DFT results

We ran r2SCAN meta-GGA on a dilute Be solute in Nb3AlC in Cmcm and found that its enthalpy of dissolution per Be atom is -0.06 eV, its solution energy of Be at the solubility limit is 0.28 eV and its change in crystal volume on incorporating a single beryllium impurity is -6.0 Å³.